| crystal | symmetry | theory | remark | alloy formation enthalpy from the I4/m parent compounds Ag₄In and Cu₄In [meV per atom] |
|---|---|---|---|---|
| Cu2Ag2In | Cm | DFT (LDA) | doubtful: it includes the strain energy of another functional's geometry | 51.48 |